Simulation summary

hcp Os by PBEsol => mean density of states in a window of roughly ±0.2 eV centred on E_F 0.614 states/eV per atom, Fermi-surface average of v_F 7.736 10⁵ m/s